First-principles data

Within HSE06, Ir on Ge's site in rutile GeO2 (P42/mnm) (charge 0, spin 1/2, about D2h symmetry, nucleus: O with 3 Ge at 1.88 to 1.91 Å, 3.93 Å from the atom with the most spin, mean of 8 alike) is found to have a principal ¹⁷O hyperfine value (smallest in size) of -0.31 MHz, a principal ¹⁷O hyperfine value (middle in size) of -0.35 MHz, a principal ¹⁷O hyperfine value (largest in size) of -1.78 MHz and a core-polarization part of the isotropic ¹⁷O hyperfine coupling of 0.23 MHz.

Within HSE06, Na on Sr's site next to Sc on Ti's site in tetragonal SrTiO3 (I4/mcm) (charge -1, spin 1/2, about C1 symmetry, nucleus: O with 2 Ti at 2.05 to 2.07 Å, 1 Na at 2.74 Å and 2 Sr at 2.74 to 2.81 Å, with the most spin) (remark: this charge is never the stable one; some of the distortion may be the host's own) is found to have a principal ¹⁷O hyperfine value (smallest in size) of 66.7 MHz, a principal ¹⁷O hyperfine value (middle in size) of 67.1 MHz, a principal ¹⁷O hyperfine value (largest in size) of -261 MHz and a core-polarization part of the isotropic ¹⁷O hyperfine coupling of 94.5 MHz.

The (Hf$_{Zr}$–N$_{O}$) defect complex in monoclinic zirconium oxide (P2$_1$/c) (charge 0, spin 1/2, on the O site with 3 Zr at a mean 2.09 Å, about C1 symmetry, nucleus: O with 3 Zr at 2.05 to 2.15 Å, 2.83 Å from the atom with the most spin) was studied in HSE06 (remark: this charge is never the stable one), where its principal ¹⁷O hyperfine value (smallest in size) equals -1.29 MHz, its principal ¹⁷O hyperfine value (middle in size) equals -1.51 MHz, its principal ¹⁷O hyperfine value (largest in size) equals -13.5 MHz and its core-polarization part of the isotropic ¹⁷O hyperfine coupling equals 3.23 MHz.

The (Ge$_{In}$–Zn$_{In}$) defect complex in bixbyite indium sesquioxide (Ia$\bar{3}$) (charge +1, spin 1/2, on the In site with 6 O at a mean 2.18 Å and the In site with 6 O at a mean 2.19 Å, about C1 symmetry, nucleus: O with 1 Zn at 2.19 Å and 3 In at 2.26 to 2.43 Å, with the most spin) was studied in HSE06 (remark: a lower, rearranged state exists), where its principal ¹⁷O hyperfine value (smallest in size) equals 53.0 MHz, its principal ¹⁷O hyperfine value (middle in size) equals 53.8 MHz, its principal ¹⁷O hyperfine value (largest in size) equals -252 MHz and its core-polarization part of the isotropic ¹⁷O hyperfine coupling equals 89.0 MHz.

Within HSE06, Ga on Mg's site next to Ga on Mg's site in MgO (Fm-3m) (charge -1, spin 1/2, about C2h symmetry, nucleus: O with 4 Mg at 1.90 to 2.12 Å and 1 Ga at 2.13 Å, 2.13 Å from the atom with the most spin, mean of 2 alike) (remark: this charge is never the stable one) is found to have a principal ¹⁷O hyperfine value (smallest in size) of -7.85 MHz, a principal ¹⁷O hyperfine value (middle in size) of 19.1 MHz, a principal ¹⁷O hyperfine value (largest in size) of 23.3 MHz and a core-polarization part of the isotropic ¹⁷O hyperfine coupling of 6.08 MHz.

Within HSE06, the (Zr$_{Y}$–Zr$_{Y}$) defect complex in cubic yttrium(III) oxide (Ia$\bar{3}$) (charge -1, spin 1/2, on the Y site with 6 O at a mean 2.28 Å and the Y site with 6 O at a mean 2.28 Å, about C1 symmetry, nucleus: O with 1 Zr at 2.16 Å and 3 Y at 2.25 to 2.32 Å, 2.16 Å from the atom with the most spin) is found to have a principal ¹⁷O hyperfine value (smallest in size) of -2.90 MHz, a principal ¹⁷O hyperfine value (middle in size) of -2.97 MHz, a principal ¹⁷O hyperfine value (largest in size) of -13.9 MHz and a core-polarization part of the isotropic ¹⁷O hyperfine coupling of 1.85 MHz.

The (La$_{Hf}$–Cu$_{i}$) defect complex in monoclinic hafnium dioxide (charge -1, spin 1/2, about C1 symmetry, nucleus: O with 4 Hf at 2.10 to 2.26 Å, 2.88 Å from the atom with the most spin) was studied in HSE06 (remark: this charge is never the stable one), where its principal ¹⁷O hyperfine value (smallest in size) equals -8.33 MHz, its principal ¹⁷O hyperfine value (middle in size) equals -8.45 MHz, its principal ¹⁷O hyperfine value (largest in size) equals -31.3 MHz and its core-polarization part of the isotropic ¹⁷O hyperfine coupling equals 5.68 MHz.

Within HSE06, the (La$_{Hf}$–V$_{O}$) defect complex in hafnon (hafnium orthosilicate) (charge -2, spin 1/2, about Cs symmetry, nucleus: O with 1 Si at 1.72 Å and 2 Hf at 2.07 to 2.19 Å, 4.34 Å from the atom with the most spin, mean of 2 alike) is found to have a principal ¹⁷O hyperfine value (smallest in size) of -20.5 MHz, a principal ¹⁷O hyperfine value (middle in size) of -21.0 MHz, a principal ¹⁷O hyperfine value (largest in size) of -28.0 MHz and a core-polarization part of the isotropic ¹⁷O hyperfine coupling of 1.25 MHz.